Within r²SCAN+rVV10, one N2 molecule in silicon-rich hydrogenated amorphous silicon nitride (SiN:H) with 13% H (modelled as Si52N56H16) (at one cell's bottleneck, in a ring of 6 Si and 3 N atoms, centred 1.44 Å from the nearest atom of the undisturbed glass, closest contact N to N 2.18 Å) (remark: the glass is a bond-switching model; for the intact gas, which may also react with the glass; the gas is partly an ion, which semilocal DFT favours) is found to have a length of the hop over the barrier of 6.4 Å, a largest net move of an atom of the glass in the hop over the barrier of 1.3 Å, a barrier of that single hop from its shallower side (at coarser settings) of 2.13 eV and a barrier of that single hop from its deeper side (at coarser settings) of 3.14 eV.

One HF molecule in amorphous GeSe2 (at one cell's bottleneck, in a ring of 10 Ge and 10 Se atoms, centred 2.55 Å from the nearest atom of the undisturbed glass, closest contact H to Se 2.11 Å) was studied in r²SCAN+rVV10 (remark: a learned potential made the glass), where its length of the hop over the barrier equals 4.2 Å, its largest net move of an atom of the glass in the hop over the barrier equals 0.6 Å, its barrier of that single hop from its shallower side (at coarser settings) equals 0.15 eV and its barrier of that single hop from its deeper side (at coarser settings) equals 0.31 eV.

Within r²SCAN+rVV10, one N2 molecule in glassy Hf₂Si₂O₅N₂ (at the bottleneck of one simulation cell, centered 1.81 Å from the nearest atom of the unperturbed glass, shortest guest–host contact N···Hf 2.11 Å) (remark: a learned potential made the glass; bonds of the glass change; for the intact gas, which may also react with the glass) is found to have a length of the hop over the barrier of 0.8 Å, a largest net move of an atom of the glass in the hop over the barrier of 1.8 Å, a barrier of that single hop from its shallower side (at coarser settings) of 0.23 eV and a barrier of that single hop from its deeper side (at coarser settings) of 0.83 eV.